DFT results

adsorbed GeH₄ on alpha-cristobalite SiO₂(101), 4.9 single SiOH/nm², molecularly adsorbed at 0.61 per nm² by rev-vdW-DF2//r2SCAN+rVV10 (remark: the same calculation in r2SCAN+rVV10 missed its lab check) → E_ads (negative for stable adsorption) -0.19 eV
SF₆ on a Si(100)-(2×1) slab whose dimer atoms each carry one Cl, molecularly adsorbed at 0.85 per nm² by RPBE-D3//r2SCAN+rVV10 (remark: not checked against measurements) → E_ads (negative for stable adsorption) -0.13 eV
CH2F2 adsorbed on hydroxylated monoclinic HfO2(-111), with 2.3 terminal OH and 2.3 bridging OH per nm², coverage 0.76 per nm², intact by ωB97M-V//r2SCAN+rVV10 (remark: not checked against measurements) → E_ads (negative for stable adsorption) -0.78 eV
As(NMe2)3 adsorbed on hydroxylated α-Al2O3(0001), with 15.3 bridging OH per nm², molecularly adsorbed at 0.73 per nm² by rev-vdW-DF2//r2SCAN+rVV10 (remark: not checked against measurements) → E_ads (negative for stable adsorption) -0.72 eV
cyclo[C(CH2CH3)CH2CH2CH2CH] adsorbed on Mo(110) by RPBE//rev-vdW-DF2 (remark: the same calculation in rev-vdW-DF2 missed its lab check) → adsorption energy (negative values indicate binding) 0.04 eV, formation energy ΔE_f with respect to gaseous CH₄ and H₂ 6.83 eV